DFT results

LDA run on Hf2ZrS6 in C2/m, sheet, 1 layer finished: ionization potential (IP) = 6.53 eV
PBE run on kesterite CZTS, Cd_Cu defect (site 2 of 2), 1 in 8 finished: length of lattice vector a = 5.538 Å, c-axis length = 11.03 Å, average distance from the impurity site to the 4 nearest atoms = 2.538 Å, change in average atomic volume = 3.137 %
r²SCAN run on lanthanum tantalate in P2/c finished: length of lattice vector a = 5.320 Å, unit-cell parameter b = 5.721 Å, c-axis length = 5.480 Å, density = 7.694 g/cm3, avg. NN distance rNN = 2.003 Å, β (conventional cell) = 96.62 degrees
RPBE run on beta-tin nitride, O_N defect (site 2 of 2), 1 in 16 finished: calculated HOMO-LUMO energy gap ΔEHL = 0.000 eV
PBE run on MoV4Ta in F-43m, neutral antisite vanadium on the tantalum sublattice, 24-atom cell finished: electronic density of states near the Fermi level (within about 0.4 eV) = 0.721 states/eV per atom
HSE06@PBE run on HfSSe in P3m1, isolated sheet, 2 layers finished: ionization potential (IP) = 6.13 eV
PBE run on diaspore (HAlO2) in Pnma, (110) surface, 4.1 Å film finished: E_surf = 1.10 J/m²; vs experimental value: HAlO2 (boehmite, Cmcm): mean surface energy = 0.5 J/m²
PBEsol run on cobalt monosilicide, (001)-oriented film, about 9 Å thick, with Fe for the outermost Co finished: net magnetic moment μ = 0.10 μ_B/atom
PBE+D3(BJ) run on In2SbBi in P4mm, isolated sheet, 1 layer finished: avg. NN distance rNN = 3.035 Å, thickness t measured between outermost atomic centres = 13.60 Å, length of lattice vector a = 4.792 Å
PBE+D3(BJ) run on La3ScGa2Te9 in P31m finished: mean atomic volume = 35.7 A^3/atom
PBEsol run on L10 PtCo, (110) surface, 5.6 Å film finished: avg. NN distance rNN = 2.586 Å, film thickness t from the outermost nuclear positions = 3.726 Å, shortest nearest-neighbor distance = 2.565 Å
PBE run on Sc3InO6 in R3 finished: mh* (harmonic average over directions) = 2.166 m₀
PBEsol run on rhombohedral lanthanum gallate, neutral Va_La defect, 30-atom cell finished: average outward displacement of the defect's nearest neighbors = 0.196 Å, largest host-atom relaxation distance = 0.196 Å
PBE+D3(BJ) run on PtPBr in P3m1, isolated sheet, 2 layers finished: cleavage energy Ecl = 0.40 J/m²
r²SCAN run on Al3InC3 in P-6m2, neutral Al_i defect, 28-atom cell, from the pure elements finished: formation energy E_f = -1.01 eV
PBEsol run on NbTiO4 in Cmmm, (100) surface, 6.6 Å film finished: E_surf = 0.63 J/m²
PBEsol run on AlNiCu in I4mm (remark: doubtful: it includes the strain energy of another functional's geometry) finished: ΔHf = -0.35 eV atom⁻¹
PBE+D3(BJ) run on TiSnSe4 in P2/m, sheet, 1 layer finished: ΔHf = -0.57 eV atom⁻¹
PBE run on ordered In0.5Ga0.5P0.5As0.5 in Cm, (010) surface, 10.3 Å film finished: avg. NN distance rNN = 2.450 Å, film thickness t from the outermost nuclear positions = 8.937 Å, shortest nearest-neighbor distance = 2.340 Å
r²SCAN+rVV10 run on Rh2Ni3Al10 in P4/mmm finished: electronic density of states near the Fermi level (within about 0.4 eV) = 0.395 states/eV per atom
LDA run on Ti2LiO4 in I41/amd, neutral Va_O defect, 28-atom cell finished: electronic density of states near the Fermi level (within about 0.4 eV) = 0.405 states/eV per atom
r²SCAN run on boron nitride in Fmm2, isolated sheet, 2 layers finished: electron affinity = 1.28 eV; vs experimental value: BN (cubic, F-43m): electron affinity = -0.3 eV
PBEsol run on NbNiAl2 in I-4m2 finished: electronic density of states near the Fermi level (within about 0.2 eV) = 0.850 states/eV per atom, mean Fermi velocity ⟨vF⟩ = 2.885 10⁵ m/s, G_VRH = 48.79 GPa, Young's modulus (Voigt–Reuss–Hill average) = 132.2 GPa, C11 = 192.1 GPa, C12 = 160.8 GPa
HSE06@PBE run on ordered Sn0.5Si0.5O2 in I41/amd, (110) surface, 7.0 Å film finished: electron affinity = 5.90 eV
rev-vdW-DF2 run on ZrO2 in Pca21, (100) surface, 13.1 Å film finished: ionization potential (IP) = 7.49 eV
PBE run on rock salt strontium sulfide, Ba_Sr defect, 1 in 16 finished: length of lattice vector a = 6.087 Å, average distance from the impurity site to the 6 nearest atoms = 3.114 Å, change in average atomic volume = 1.311 %
r²SCAN run on Ni3Pd3Ge2Si in Pm finished: electronic density of states near the Fermi level (within about 0.4 eV) = 0.258 states/eV per atom
PBEsol run on ordered Cd0.4Hg0.2Zn0.4Se0.8S0.2 in Cm finished: calculated band gap = 0.46 eV
PET-OMAD-S (machine-learned potential) run on CuGa2SiN4 in P-6m2 finished: ΔHf = -0.29 eV atom⁻¹
MEAM (force field) run on Ni2Pd in P-3m1, (11-20) surface, 3.9 Å film finished: E_surf = 1.70 J/m²
PET-OMat-S (machine-learned potential) run on RuFe2 in Fmmm finished: lowest q = 0 optical phonon frequency ν_opt (minus sign if imaginary) = 74.92 cm^-1
PW91 run on ordered CsMg0.5Cd0.5Br3 in P-3m1 finished: calculated band gap = 3.35 eV